First-principles data

| formula | symmetry | case | theory | remark | result |
|---|---|---|---|---|---|
| NaSbOSe | No. 160 | - | PBE+U | - | hole mass (harmonic mean over directions) 1.029 m_e |
| ordered Na₀.₅Li₀.₅Ta₀.₅Nb₀.₅O₃ | No. 5 | - | WC | - | hole mass (harmonic mean over directions) 2.008 m_e |
| ordered Y₃Sc₀.₅In₀.₅N₄ | No. 10 | - | LAK | - | hole mass (harmonic mean over directions) 0.508 m_e |
| ordered Cs₁.₅K₀.₅AgAs | No. 6 | - | RPBE | doubtful | hole mass (harmonic mean over directions) 1.838 m_e |
| vanadyl phosphate | No. 15 | - | LAK | doubtful | hole mass (harmonic mean over directions) 2.598 m_e |
| SnGeSiS6 | Cc | -3% biaxial strain in the (001) plane | r²SCAN | - | hole mass (harmonic mean over directions) 1.067 m_e; energy relative to the unstrained cell 5.850 meV/atom; mean in-plane stress, positive in tension -1.224 GPa |
| ScGe2SbTe5 | P3m1 | - | PBE | - | hole mass (harmonic mean over directions) 0.125 m_e |
| PbBrI | - | two-dimensional (2D) nanosheet | PW91 | - | hole mass (harmonic mean over directions) 1.332 m_e |
| rhodium(III) oxide | No. 167 | (10-10) biaxial strain, ε = +0.5% | revTPSS | - | hole mass (harmonic mean over directions) 2.553 m_e |
| ordered Na₀.₅Li₀.₅NbO₃ | No. 146 | (0001) biaxial strain, ε = +2.4% | rev-vdW-DF2 | doubtful | hole mass (harmonic mean over directions) 3.390 m_e |
| ordered Cd₀.₇₅Zn₀.₂₅F₂ | No. 65 | - | PBE | doubtful | hole mass (harmonic mean over directions) 1.681 m_e |
| ordered ZnSn₀.₅Si₀.₂₅Ge₀.₂₅N₂ | No. 1 | - | r²SCAN | - | hole mass (harmonic mean over directions) 0.488 m_e |
| ZnBa₃P₂S | No. 123 | - | r²SCAN | - | hole mass (harmonic mean over directions) 0.389 m_e |
| LaAlO3 | P-3m1 | - | PBEsol | - | hole mass (harmonic mean over directions) 1.431 m_e |
| manganese sulfide | No. 36 | +1.5% [100] uniaxial strain | r²SCAN | doubtful | hole mass (harmonic mean over directions) 0.942 m_e |
| Be₃CdS₂Se₂ | No. 156 | - | PBE | - | hole mass (harmonic mean over directions) 0.654 m_e |
| ordered Ge₀.₇₅Si₀.₂₅O₂ | No. 65 | (001) biaxial strain, ε = +1.5% | r²SCAN | - | hole mass (harmonic mean over directions) 1.336 m_e; energy relative to the unstrained cell 5.001 meV/atom; mean in-plane stress, positive in tension 6.171 GPa |
| Y₃GaN₄ | No. 215 | - | LDA | - | hole mass (harmonic mean over directions) 1.371 m_e |
| Ti₂YCsO₆ | No. 123 | - | PBE | - | hole mass (harmonic mean over directions) 1.544 m_e |
| inverse spinel magnesium gallate | No. 74 | -0.8% [010] uniaxial strain | GLLB-SC | - | hole mass (harmonic mean over directions) 0.956 m_e |
| Cd2GeSiO6 | R3 | - | PBEsol | doubtful | hole mass (harmonic mean over directions) 2.190 m_e |
| AgCuBr2 | P3m1 | +1% biaxial strain in the (0001) plane | optB88-vdW | - | hole mass (harmonic mean over directions) 0.702 m_e |
| Hf₃Si₃N₈ | No. 44 | - | PBEsol | - | hole mass (harmonic mean over directions) 1.904 m_e |
| ZnMg₅O₆ | No. 12 | (001) biaxial strain, ε = +2% | PBE | - | hole mass (harmonic mean over directions) 1.671 m_e; energy relative to the unstrained cell 7.877 meV/atom; mean in-plane stress, positive in tension 6.607 GPa |
| Be₃Cd₃S₅Se | No. 156 | +2% [0001] uniaxial strain, lateral dimensions fixed | r²SCAN | - | hole mass (harmonic mean over directions) 0.601 m_e; energy relative to the unstrained cell 3.629 meV/atom; uniaxial stress, positive in tension 3.112 GPa |
| MgSnGe₂N₄ | No. 8 | (001) biaxial strain, ε = +2.4% | PBEsol | doubtful | hole mass (harmonic mean over directions) 1.000 m_e; energy relative to the unstrained cell 9.398 meV/atom |
| Sn₂LuCsO₆ | No. 38 | under 1.5 GPa | revTPSS | - | hole mass (harmonic mean over directions) 1.772 m_e |
| A-lanthanum oxide | - | (0001) biaxial strain, ε = -3% | PBEsol | - | hole mass (harmonic mean over directions) 1.248 m_e; energy relative to the unstrained cell 23.38 meV/atom; mean in-plane stress, positive in tension -7.954 GPa |
| SnRb₂BrClI₄ | No. 107 | at the lattice parameters of Cs₂SnBrClI₄ | r²SCAN | doubtful | hole mass (harmonic mean over directions) 0.862 m_e |
| TiSi2O6 | C2 | - | r²SCAN | - | hole mass (harmonic mean over directions) 2.775 m_e |
| cubic NbLuPb₂O₆ | - | - | PBEsol | doubtful | hole mass (harmonic mean over directions) 1.058 m_e |
| ordered In₀.₅Al₀.₅N | No. 156 | (0001) biaxial strain, ε = -0.5% | RPBE+D3 | - | hole mass (harmonic mean over directions) 0.440 m_e |